First-principles data

monoclinic ZrO2 [P21/c], N on O's site next to interstitial H, charge -1, spin 1/2, on the O site with 3 Zr at a mean 2.09 Å, about C1 symmetry, nucleus: Zr with 7 O at 2.03 to 2.28 Å, 3.35 Å from the atom with the most spin
functional: r2SCAN on HSE06 geometries
remark: hardly checked against measurements for such a metal; this charge is never the stable one; the orbital term is left out, and may be large; the isotropic part lacks core polarization; in a test radical the isotropic part was over 25% off the all-electron value
⁹¹Zr anisotropic hyperfine coupling constant b (A∥ = a + 2b): -1.56 MHz